First-principles data

Q: What does r2SCAN+rVV10 give for barium strontium calcium telluride (Ba₃SrCa₂Te₆) (space group #12)?
A: The bulk modulus B0 is 36 GPa.